Simulation summary

| compound | case | functional | remark | shortest Co-Al contact [Å] | shortest Co-Cu contact [Å] | cobalt solute charge by Bader partitioning [e] | increase in normal expansion over the pure, solute-free grain boundary [Å] |
|---|---|---|---|---|---|---|---|
| Co substituting for Al at the (211) twin boundary in θ-CuAl2 | with 2.71 solute atoms per square nanometre | DFT (r2SCAN) | may include another fault beside the boundary | 2.42 | 2.66 | -1.60 | -0.10 |